Calculated properties

Crystal & Space group & Theory & Remark & Total energy with respect to the P3m1 configuration with 17% unlike-atom pairs [meV/atom] \\
\hline
Zr$_3$NbMg$_2$C$_2$ & P$\bar{6}$m2 & HSE06 & doubtful: it includes the strain energy of another functional's geometry & -7.414 \\